Computed values

PBEsol predicts that Nowotny–Juza ZnLiP (uniaxial strain ∥ [110]: +2.25%, transverse dimensions constant) has a mean nearest-neighbour distance of 2.461 Å, a shortest Zn–neighbor distance in the first coordination shell of 2.458 Å and a distance from zinc to the furthest atom in its first coordination sphere of 2.493 Å. PBE predicts that ordered Ga₀.₅Al₁.₅O₃ (space group R3, #146) ((0001) in-plane biaxial strain of +1.2%) has an a-axis length of 4.931 Å, a c of 13.16 Å, a ρ_calc of 4.434 g/cm³, a mean nearest-neighbour distance of 1.901 Å, a shortest Ga–neighbor distance in the first coordination shell of 1.942 Å and a distance from gallium to the furthest atom in its first coordination sphere of 2.132 Å.